DFT results

crystal  symmetry  system  theory  remark  isotropic ²⁷Al HFCC [MHz]  axial part b of the aluminum-27 hyperfine interaction (A∥ = A_iso + 2b) [MHz]
wurtzite AlN  P63mc  Al on N's site, charge +1, spin 3/2, about C3v symmetry, nucleus: Al with 4 N at 1.85 to 1.95 Å and 1 Al at 2.61 Å, 4.58 Å from the atom with the most spin, mean of 3 alike  DFT-HSE06  the isotropic part lacks core polarization  5.35  0.71
corundum (Al₂O₃)  -  Si–H complex (Si_Al–Hᵢ), charge -1, spin 1/2, about C3 symmetry, nucleus: Al with 6 O at 1.78 to 1.99 Å, 3.94 Å from the atom with the most spin, mean of 3 alike  r²SCAN on HSE06 geometries  the isotropic part lacks core polarization  5.74  0.49